Simulation summary

Q: What does r²SCAN give for half-Heusler YNiBi?
A: The volume is 22.3 Å³ per atom.

Q: What does optB88-vdW give for KGaGeSe₂S₂ (space group C2, No. 5)?
A: The energy of mixing from KGaGeS4 and KGaGeSe4 in the I-4 structure is 2.565 meV/atom.

Q: What does HSE03 give for Sr2Ca4P3At3 (space group C2/m) (remark: doubtful: it includes the strain energy of another functional's geometry)?
A: The energy of mixing from Sr2PAt and Ca2PAt in the R-3m structure is 5.723 meV/atom.

Q: What does HSE06 give for the yttrium telluride Y₅Te (space group P4/mmm, No. 123)?
A: The density of states within about 0.2 eV of the Fermi level is 1.305 states/eV per atom.

Q: What does N12 give for the niobium vanadium silicide NbV₂Si₆ (space group C222, No. 21)?
A: The formation energy is -0.77 eV per atom.

Q: What does PBEsol+SOC give for the zirconium oxide Zr₂O (space group P-3m1, No. 164)?
A: The density of states within about 0.2 eV of the Fermi level is 0.328 states/eV per atom and the mean Fermi velocity is 4.961 10⁵ m/s.

Task: estimate the mTASK result for BaCdOS (space group P63mc).
Answer: mean electron effective mass 0.34 electron masses

Q: What does PBEsol give for SrRuNiO6 (space group P312)?
A: The elastic constant C13 is 65.77 GPa, the elastic constant C33 is 112.8 GPa, the elastic constant C44 is 33.23 GPa, the largest spin moment on one atom is 0.928 μB, the Poisson's ratio (Hill average) is 0.368 and the longitudinal speed of sound in a polycrystal is 5.396 km/s.

Task: estimate the PET-MAD-S 1.6 (machine-learned potential) result for Au2CuZn4 (space group R-3m).
Answer: formation energy -0.17 eV per atom

Task: estimate the PET-OMat-S (machine-learned potential) result for the Hf-Os-Co-Ga compound HfOsCoGa (space group F-43m, No. 216) (remark: without LO-TO splitting).
Answer: highest zone-center phonon frequency 193 cm⁻¹

Task: estimate the LDA result for the Cd-Au-Al compound CdAu₂Al (space group P4/mmm, No. 123).
Answer: density of states within about 0.2 eV of the Fermi level 0.224 states/eV per atom and mean Fermi velocity 11.89 10⁵ m/s

Task: estimate the MEAM (force field) result for Si₅C (space group P-6m2, No. 187) (remark: without LO-TO splitting).
Answer: highest zone-center phonon frequency 828 cm⁻¹

Q: What does optB88-vdW give for the Au-In compound AuIn₂ (space group P4/mmm, No. 123) (remark: doubtful: it includes the strain energy of another functional's geometry)?
A: The formation energy is -0.10 eV per atom.
Experiment gives AuIn2 (Fm-3m) a formation enthalpy of -18 kcal/mol (298.15 K).

Q: What does BEEF-vdW give for ZrTi2Si2 (space group P4/mbm)?
A: The density of states within about 0.2 eV of the Fermi level is 0.785 states/eV per atom.

Q: What does PBEsol give for the nickel lithium antimonide Ni₄LiSb (space group C2/m, No. 12)?
A: The elastic Debye temperature is 412.3 K.

Task: estimate the HSE06 result for the Pd-Al compound PdAl (space group Pm-3m, No. 221) (on the lattice of PdCu).
Answer: calculated band gap 0.00 eV

Q: What does r²SCAN give for AgTlSnCl6 (space group P312)?
A: The hole mass (harmonic mean over directions) is 1.878 m_e and the highest zone-centre vibration of the computed cell is 292.9 cm⁻¹.

Q: What does MEAM (force field) give for the Fe-Co compound FeCo₄ (space group I4/m, No. 87)?
A: The volume is 11.3 Å³ per atom.

Q: What does PBEsol give for YZr2Ni2 (space group I4/mmm)?
A: The density of states within about 0.2 eV of the Fermi level is 0.865 states/eV per atom, the shear modulus (Hill average) is 37.71 GPa, the Young's modulus (Hill average) is 101.3 GPa, the elastic constant C11 is 166.8 GPa, the elastic constant C12 is 69.22 GPa and the elastic constant C13 is 91.50 GPa.

Q: What does AM05 give for the cesium rubidium calcium chloride CsRbCaCl₄ (space group I4mm, No. 107)?
A: The mean electron effective mass is 0.44 electron masses.

Q: What does LDA give for BaSrCa2Zn2Te6 (space group Amm2)?
A: The formation energy is -1.28 eV per atom.

Task: estimate the HSE06 result for MgYCu2Ga2 (space group P-3m1).
Answer: volume 17.7 Å³ per atom

Task: estimate the PBEsol+DMFT result for Co2CrS4 (space group P-42m).
Answer: largest lasting moment of a d shell in the paramagnet 0.776 μB, largest instantaneous moment of a d shell 1.925 μB and mass enhancement of the quasiparticles 1.867

Q: What does r²SCAN give for the Sc-Li-Mg compound Sc₈Li₃Mg (space group Cm, No. 8)?
A: The density of states within about 0.4 eV of the Fermi level is 1.270 states/eV per atom and the highest zone-centre vibration of the computed cell is 331.3 cm⁻¹.